At the r²SCAN with HSE06 band edges level, a W(Ga) center in gallium phosphide (GaP) (remark: spin-orbit coupling matters here, and is left out; less sure for a partly filled d or f shell) shows a transition level above valence band (+1/0) of 1.03 eV, a transition level below conduction band (+1/0) of 1.23 eV, a transition level above valence band (0/-1) of 1.46 eV and a transition level below conduction band (0/-1) of 0.80 eV.